DD-PBE0 on HSE06 geometries predicts that a W_Hf-Zr_Hf pair in monoclinic HfO2 (space group P21/c) (charge +1, spin 1/2, about C1 symmetry, nucleus: W with 7 O at 1.91 to 2.21 Å, part of the defect and with the most spin) has a Voronoi spin population of the atom of 0.758 electrons. r2SCAN on HSE06 geometries gives a Mg_Si-Sc_Si pair in 4H-SiC (space group P63mc) (4H polytype, charge -1, spin 1, on the hexagonal site of Si and the quasi-cubic site of Si, about C1 symmetry, nucleus: C with 3 Si at 1.85 to 1.86 Å and 1 Mg at 2.14 Å, 3.3 Å from the atom with the most spin) (remark: the ground state is unsure) a Voronoi spin population of the atom of 0.471 electrons.